DFT results

DFT-HSE06 predicts that LuFeGe2 (space group Cmcm) has a volume of 17.2 A^3/atom.